DFT results

Compound	Symmetry	Case	Method	Remark	Result
non-crystalline In–Ga–Zn oxide with [In]:[Ga]:[Zn] = 2:1:3	-	In atom (bonded to 5 O; 3.52 Å from the defect) at an O vacancy (charge +2; the missing O was bonded to 2 In and 2 Zn; nearest metals Zn at 2.5 Å, Zn at 2.5 Å, In at 2.5 Å, In at 3.0 Å and Zn at 3.1 Å)	r2SCAN	such values missed their lab check, which had only other elements; a learned potential made the glass	quadrupole coupling C_Q of ¹¹⁵In -160 MHz; field-gradient asymmetry η 0.65
dehydrated amorphous SiO₂ with 1.4 free OH groups per nm² and strained, exposed Si atoms	-	reaction Si3H8 → SiH(SiH3)2* + H* (opening one of the surface's Si-O bonds), surface cell area 1.45 nm², p = 10 Pa	transition-state theory on rev-vdW-DF2//r²SCAN+rVV10	this method missed its lab check on sticking probabilities; one patch of a glass that a learned potential made; the product can fall back, so it assumes a further step that takes 1 s; the slab has a lower form	log10 of the net rate per site in s⁻¹, ignoring competing reactions (150 °C) -1.8; log10 of the net rate per site in s⁻¹, ignoring competing reactions (250 °C) -1.7; log10 of the net rate per site in s⁻¹, ignoring competing reactions (350 °C) -2.0; log10 of the net rate per site in s⁻¹, ignoring competing reactions (450 °C) -3.3
silicon	Fd3̄m, cubic	ordered substitutional alloy with Ge occupying 1/2 of the Si sites, electrically neutral F4̄3m cell of SiGe, tensile test along [111], fully relaxed apart from the imposed strain	RPBE	-	true tensile stress (at 15% tensile strain) 14.2 GPa; true tensile stress (at 17.5% tensile strain) 14.4 GPa; true tensile stress (at 20% tensile strain) 14.1 GPa
a-In-Ga-O (cation ratio In:Ga = 3:1)	-	O atom (bonded to 3 In; 2.68 Å from the defect) at an O vacancy (charge 0; the missing O was bonded to 3 In and 1 Ga; nearest metals Ga at 1.6 Å, In at 1.9 Å, In at 2.4 Å, In at 2.5 Å and In at 3.7 Å)	r2SCAN	such values missed their lab check; a learned potential made the glass	quadrupole coupling C_Q of ¹⁷O 3.31 MHz; field-gradient asymmetry η 0.84
V_O defect in the interface region of a-Al₂O₃ on a-InGa₃Zn₂O₈	-	1.2 Å into the amorphous Al2O3 from interface 1, total charge +1, reaction: H in the O vacancy → the vacancy + H on a nearby anion	HISS + transition-state theory with a kT/h prefactor	one path at one site in one model; not checked against measurements	log10 of the zero-point-corrected forward rate per second (at 125 °C) -4.2; log10 of the zero-point-corrected forward rate per second (at 400 °C) 3.0; log10 of the zero-point-corrected reverse rate per second (at 125 °C) -1.5; log10 of the zero-point-corrected reverse rate per second (at 400 °C) 4.6
N dopant at the O site of amorphous In-Zn-O with cation ratio In:Zn = 1:1	-	O site with d(O–Zn) = 1.97 Å and d(O–In) = 2.17, 2.17, 2.22 Å in the defect-free cell	HISS	a learned potential made the glass; not checked against measurements, and a related check on crystals missed; one site in one model	reaction energy of filling the O vacancy (negative if favourable) (from ½N2, charge 0 when empty and -1 when filled, Fermi level at the conduction band minimum) 0.08 eV; reaction energy of filling the O vacancy (negative if favourable) (from ½N2, charge +2 when empty and -1 when filled, Fermi level at the conduction band minimum) 0.33 eV
aqueous-phase reaction between Si(OH)₂(NH₂)(OSiH₃) and H₂O forming Si(OH)₃(NH₂) and SiH₃(OH)	-	un-ionized molecules at 1 M in pure water, without explicit solvation	DLPNO-CCSD(T)/CBS//B3LYP-D4 plus ωB97M-V/SMD solvation	checked against only a few measurements	Gibbs energy of reaction at 25 °C 7.3 kJ/mol
interstitial H in amorphous In-Ga-Zn oxide (In:Ga:Zn = 2:3:1)	-	charge -1, as a hydroxyl whose O is bonded to Zn at 2.18 Å, In at 2.20 Å, In at 2.28 Å, with the next O 1.66 Å from H	r2SCAN	a learned potential made the glass; this method's wavenumbers just missed their lab check	harmonic O-H stretch wavenumber 3026 cm-1; O-H bond length 1.001 Å; Bader charge of H 0.60 e
bare Pt(111) surface	-	tricarbonyl(trimethylenemethane)ruthenium adsorbed on a full inhibitor layer of (dimethylamino)trimethylsilane (bound by SiMe3(NMe2) → SiC5H14N* + ½ H2; 1.8 per nm²), less one molecule per cell,, supercell area of 1.67 nm²	r²SCAN+rVV10	-	shortest distance from the molecule's Ru to the surface's Pt 2.57 Å; shortest distance from the molecule's C to the surface's Pt 2.01 Å; height of the precursor's Ru above the undisturbed layer's top heavy atom -2.9 Å; net Bader charge of the adsorbed molecule -0.16 e
SiHN(C(CH₃)(NCH(CH₃)₂))(CH(CH₃)₂) adsorbed on the Cu(111) surface	-	-	rev-vdW-DF2	-	Si-H bond length within the adsorbate 1.58 Å
molybdenum	Im3̄m, cubic	Brᵢ defect, other low-energy Br position, CN = 8 (Mo), 1.76 Å to the nearest regular Mo lattice site	r2SCAN	rough, from a coarse k-mesh	relaxation volume 25.2 Å³
a 2-atom Co cluster on bare tetragonal W2N(001), of the β-Mo2N type	-	lowest form found, including any reaction with the surface	PBEsol	the same calculation in r2SCAN+rVV10 missed its lab check; it reacts with the surface, and a lower structure may well be missing; the surface is metastable, as it has a lower form	binding energy per atom against isolated adatoms (positive if bound) -0.11 eV; energy per atom relative to the bulk metal -0.06 eV; binding energy per atom against free atoms (positive if bound) 5.88 eV
an SnS-type monolayer of SnS	-	in a form with no polar shift, on its own relaxed lattice	LDA	not checked against measurements	energy relative to the polar form 0.58 meV per 4-atom cell
elementary step TaCl₅* + SiH₃* → TaCl₄* + SiH₃Cl* on Si-terminated TaSi₂(101̄2)	-	-	r²SCAN+rVV10//rev-vdW-DF2	the same calculation in rev-vdW-DF2 missed its lab check; the barrier may be far too high, as the path may not begin at the reactant's lowest pose; further bonds break past the saddle	activation barrier from the separately adsorbed reactants 1.08 eV
IGZO	P2/m, monoclinic	nearest-neighbor V(Ga)–Si(Ga) pair, Ga and Zn ordered in rows, charge -2, atom: Si with 4 O at 1.60 to 1.68 Å, part of the defect	r2SCAN	-	Bader charge of Si (ground state) 3.20 e
α-gallium oxide	R3̄c, rhombohedral	Si(Ga) defect, chemical potentials referenced to the elemental phases	rev-vdW-DF2 with HSE06 band edges	not checked against measurements	formation energy with Fermi level in mid gap -2.71 eV; most stable charge with Fermi level in mid gap 1 e
fluorinated (110) face of rutile-phase SnO₂ carrying 9.3 fluorine atoms per square nanometer	-	reaction Sn* + 4 F* + 2 Hhfac(g) → Sn vacancy + SnF2(hfac)2(g) + 2 HF(g) at a top Sn atom (originally bonded to 5 O and 1 F), cell area 1.29 nm²	r²SCAN+rVV10	this method missed its lab check on which materials etch; sensitive to the slab's thickness	overall reaction energy per atom removed 5.13 eV
clean RuAl(110)	-	Si atom (bonded to 4 Br) of intact adsorbed SiBr4, adsorption density 1.00 nm⁻²	r²SCAN ΔSCF on r²SCAN+rVV10 geometries	not checked against measurements; at best metastable, as a reacted form is lower	core-level Si 2p3/2 binding-energy shift (relative to Si bonded to 4 Br in gaseous SiBr4, after adding the adsorbate-free surface's work function) -2.51 eV; initial-state part of the Si 2p3/2 shift (relative to Si bonded to 4 Br in gaseous SiBr4, after adding the adsorbate-free surface's work function) 0.61 eV; final-state (screening) part of the Si 2p3/2 shift (relative to Si bonded to 4 Br in gaseous SiBr4, after adding the adsorbate-free surface's work function) -3.12 eV
w-aluminum nitride	-	V(N) defect, charge 0, spin 1/2, about Cs symmetry, nucleus: N with 4 Al at 1.88 to 1.90 Å, 3.59 Å from the atom with the most spin, mean of 2 alike	HSE06	-	isotropic ¹⁴N hyperfine coupling a 9.13 MHz; axial ¹⁴N hyperfine coupling b (A∥ = a + 2b) 1.07 MHz; quadrupole coupling eQVzz/h of ¹⁴N 0.19 MHz; field-gradient asymmetry η 0.79; net spin on the atom (in its Voronoi cell) 0.024 electrons; net s spin on the atom (in its PAW sphere) 0.003 electrons
clean TiN(100)	-	TiCl4 adsorbed on a full inhibitor layer of aniline (bound by aniline → C6H6N* + ½ H2; 4.5 per nm²), less one molecule per cell,, supercell area of 1.78 nm²	transition-state theory on rev-vdW-DF2//r²SCAN+rVV10	not checked against measurements; with estimated vibrations	Arrhenius activation energy of molecular desorption (250 °C) 2.31 eV; log10 of the rate constant of molecular desorption in s⁻¹ (150 °C) -9.3; log10 of the rate constant of molecular desorption in s⁻¹ (250 °C) -4.1; log10 of the rate constant of molecular desorption in s⁻¹ (350 °C) -0.5
amorphous Si₃N₄ surface with 4.3 NH₂ nm⁻² and 4.3 NH nm⁻²	-	reaction MoO2Br2 → MoO2Br2* (in which the surface's Si-N bond parts) at a full inhibitor layer of acetic acid (bound by AcOH + NH2* → C2H3O2* + NH3; 4.3 per nm²), less one molecule per cell,, supercell area of 1.16 nm²	rev-vdW-DF2//r²SCAN+rVV10	not checked against measurements; its edge-sharing tetrahedra may be unusually reactive; one patch of a glass that a learned potential made; the slab has a lower form	transition-state energy (relative to the separated reactants) -0.08 eV; activation barrier (from the adsorbed state) 0.99 eV; shift of the transition-state energy by the inhibitor (inhibited less uninhibited surface, each at its best site) 0.08 eV; reaction energy (from the separated reactants to the adsorbed products) -1.00 eV
wurtzite-phase AlN in which arsenic occupies 8.33% of the anion positions	-	relaxed lattice, Al₄₈N₄₄As₄ simulation cell	r²SCAN+rVV10	-	longitudinal sound speed along c at open circuit 10.58 km/s
vitreous As₂Se₃	-	reaction As-As + H2O → As-OH + H-As of one molecule with one As-As bond, for the bond with the lowest-energy transition state found	rev-vdW-DF2 on r²SCAN+rVV10 geometries	barely checked against measurements; a learned potential made the glass; probably about 0.2 eV too low, to judge by coupled cluster on molecules; a higher saddle may lie on the way	activation barrier (from the molecule's lowest state beside the bond) 1.19 eV
clean Cu(111) vs. amorphous HfO₂ with 6.7 OH/nm²	-	initial uptake of tetrakis(tert-butoxo)hafnium after the inhibitor 3-hexyne (100 Pa; a layer with a one-molecule gap in each cell wherever it stays), precursor pressure at the surface 10 Pa	transition-state theory on optB88-vdW//r²SCAN+rVV10 (no better than guessing on published processes)	r2SCAN+rVV10 missed its lab check on sticking probabilities; first steps on ideal surfaces, not a film's selectivity; one patch of a glass that a learned potential made; this approach missed its lab check on selectivity; uptake on Cu(111) is rough	log10 of the uptake rate on Cu(111) over that on HfO2 (150 °C) -0.5
atomic Ir overlayer on Si-terminated IrSi(011), with axes b < a < c	-	A = 1.57 nm²	rev-vdW-DF2	the surface itself rearranges; lies above a mixture of thinner and denser layers in rev-vdW-DF2	work function (2.5 per nm²) 4.95 eV; mean Bader charge per adsorbate (2.5 per nm²) -0.73 e; work function (5.1 per nm²) 5.13 eV; mean Bader charge per adsorbate (5.1 per nm²) -0.54 e; work function (7.6 per nm²) 5.32 eV; mean Bader charge per adsorbate (7.6 per nm²) -0.43 e
V_O in a-In-Ga-Zn-O (In:Ga:Zn = 4:2:3)	-	electron chemical potential at the CBM, ½O₂ as the reservoir	DD-PBE0	a learned potential made the glass; not checked against measurements	standard deviation over sites of the formation energy (charge +2) 0.74 eV
non-crystalline In–Ga–Zn oxide with [In]:[Ga]:[Zn] = 1:2:1	-	O atom (bonded to 1 In and 2 Ga; 3.43 Å from the defect) at an O vacancy (charge +2; the missing O was bonded to 2 In and 1 Ga; nearest metals In at 2.4 Å, Ga at 2.6 Å, Ga at 2.8 Å, In at 3.0 Å and Ga at 3.2 Å)	r2SCAN	such values missed their lab check; a learned potential made the glass	quadrupole coupling C_Q of ¹⁷O 4.50 MHz; field-gradient asymmetry η 0.59
originally adsorbate-free (101) facet of anatase TiO₂ after an uptake of 0.9 HCl per nm²	-	reaction HCl(g) → HCl(surface, split or whole), cell area 1.16 nm²	rev-vdW-DF2//r²SCAN+rVV10	not checked against measurements	mean reaction energy (from zero up to this coverage) -0.90 eV
CH₃C(C)CHC(C)CH₃(a) → CH₃C(C)CH(a) + CH₃CC(a) on oxygen-precovered ruthenium (0001) at 9.8 O nm⁻²	-	A = 1.02 nm²	harmonic transition-state theory on optB88-vdW//rev-vdW-DF2	the same calculation in rev-vdW-DF2 missed its lab check on clean surfaces' barriers; the barrier may be too high, as the path starts above the reactants' lowest state	log10 of the forward rate constant in s⁻¹ (200 °C) -16.2; log10 of the forward rate constant in s⁻¹ (300 °C) -11.2; log10 of the forward rate constant in s⁻¹ (400 °C) -7.6; log10 of the backward rate constant in s⁻¹ (300 °C, per site at unit coverages) 0.3
the gas-phase reaction BCl2(NHiPr) → BCl2 + NHiPr	-	-	PBE0-D3(BJ)	-	B-N distance to the leaving ligand in the reactant 1.382 Å; total Wiberg-Mayer bond order to the leaving ligand 1.34; relaxed force constant of the bond that breaks 689 N/m; Bader charge on the leaving ligand in the reactant -0.68 e; electronic dissociation energy to unrelaxed fragments 567 kJ/mol
gas-phase ion-pair formation e⁻ + Mo(C4H6)(CO) → Mo(CO)⁻ + 1,3-C4H6⁺ + e⁻	-	ligand: butadiene	ωB97M-V//ωB97X-D3(BJ)	not checked against measurements; the double hybrid and the other functionals disagree; a ground state's spin is unsure; spin-contaminated	thermochemical threshold energy at 0 K 10.72 eV
ferroelectric lithium niobate	-	In(Nb) defect	r²SCAN with HSE06 band edges + a polaron self-interaction correction	-	zero phonon line (electron capture at charge -1) 3.65 eV; relaxation energy (electron capture at charge -1) 1.38 eV; mean phonon energy (electron capture at charge -1) 54 meV; lower bound on the Huang Rhys factor (electron capture at charge -1) 25.7; classical barrier to nonradiative capture (electron capture at charge -1) 0.93 eV; emission width at 300 K (electron capture at charge -1) 0.73 eV